First-principles data

At the PET-OMAD-S (machine-learned potential) level, BaHg2As2 in I4/mmm, No. 139 (+2.4% [110] uniaxial strain) shows an energy relative to the unstrained structure of 1.609 meV per atom and a uniaxial stress σ (positive in tension) of 0.794 GPa.